{"compound": "Ba2PbSnO6", "space_group": "P4/mmm", "method": "DFT (PBEsol)", "energy of formation [eV per atom]": -2.02}
{"compound": "Cu-Pd-Au-Sn compound CuPd₂AuSn₂", "space_group": "P3̄m1, trigonal", "method": "PET-OMat-S (machine-learned potential)", "remark": "without LO-TO splitting", "top optical phonon [cm⁻¹]": 156}
{"compound": "InAl5P6", "space_group": "P3m1", "method": "DFT (PBEsol)", "elastic constant C13 [GPa]": 45.29, "elastic constant C33 [GPa]": 159.8, "elastic constant C44 [GPa]": 37.75, "Poisson's ratio (Hill average)": 0.279, "Vickers hardness (empirical estimate) [GPa]": 6.496, "longitudinal speed of sound in a polycrystal [km/s]": 7.033}
{"compound": "Li-In-Sn compound Li₂InSn", "space_group": "Fm3̄m, cubic", "system": "pressure: 2 GPa", "method": "DFT (PBEsol)", "volume [Å³ per atom]": 18.2}
{"compound": "BN", "system": "two-dimensional (2D) nanosheet, -1.2% uniaxial strain along the shortest lattice vector", "method": "DFT-LDA", "remark": "without LO-TO splitting", "top optical phonon [cm⁻¹]": 1426}
{"compound": "GeMoCSn", "space_group": "Pmm2, orthorhombic", "method": "DFT (r2SCAN)", "density of states within about 0.2 eV of the Fermi level [states/eV per atom]": 0.451, "mean Fermi velocity [10⁵ m/s]": 4.884}
{"compound": "Cd₃ZnSe₄ (cadmium zinc selenide)", "space_group": "P2₁, monoclinic", "system": "+1% [001] uniaxial strain", "method": "Stillinger-Weber (force field)", "volume [Å³ per atom]": 26.5}
{"compound": "Mg₃Hf₂O₇ (magnesium hafnium oxide)", "space_group": "Cmc2₁, orthorhombic", "method": "revPBE", "mean electron mass [electron masses]": 0.43}
{"compound": "CdFe₂SiO₆", "space_group": "P3̄m1, trigonal", "method": "DFT (PBE)", "density of states within about 0.2 eV of the Fermi level [states/eV per atom]": 0.439, "spin polarisation near the Fermi level [%]": -48.70, "largest spin moment on one atom [μB]": 2.982}
{"compound": "CaSrTi₂O₆ (calcium strontium titanium oxide)", "space_group": "Pmm2, orthorhombic", "system": "-0.5% biaxial strain parallel to (001)", "method": "DFT (PBE)", "energy relative to the unstrained cell [meV/atom]": 0.346, "mean in-plane stress, positive in tension [GPa]": -0.919}
{"compound": "W₂MoIrO₈ (tungsten molybdenum iridium oxide)", "space_group": "Cmm2, orthorhombic", "method": "revTPSS", "remark": "doubtful: it includes the strain energy of another functional's geometry", "energy of formation [eV per atom]": -1.49}
{"compound": "HfSi3O8", "space_group": "P2/m", "method": "DFT (PBEsol)", "mean distance from the Hf site to its 6 nearest neighbours [Å]": 2.030}